Calculated properties

Compound & Space group & Case & Functional & Remark & E$_{vac}$ − E$_{HOMO}$ for the surface with In [eV] \\
\hline
hexagonal gallium mononitride & No. 186 & decohesion at a (10$\bar{1}$0) layer of indium atoms substituting for gallium, WZ structure, 1 In per 4 primitive 2D cells (1.51 per nm²), cell charge q = 0, cut where the layer spacing is 1.84 Å, Ga and N outermost on each face, In on the cleaved face after relaxation & r²SCAN & may be a surface state & 5.54 \\